DFT results

r2SCAN predicts that intermetallic MgFeRhPt (F-43m) has an average DOS within approximately ±0.4 eV of the Fermi level of 0.669 states/eV per atom, a spin polarization P close to the Fermi level of -62.23 % and a maximum atom-resolved spin moment of 3.525 μB.